Simulation summary

crystal  space group  functional  V/N [Å^3/atom]
Al2Au12Ag5  Immm, no. 71  r²SCAN  17.4